Simulation summary

According to r2SCAN meta-GGA, CsTaN2 [#122] has a ρ_calc of 6.66 g/cc, an energy relative to the most stable decomposition products of -250 meV atom⁻¹ and a cohesive energy Ec of 5.68 eV atom⁻¹.
According to r2SCAN+rVV10, the (102) face of K3AgAl4O8 [#19] has a surface energy of 1.32 J m-2.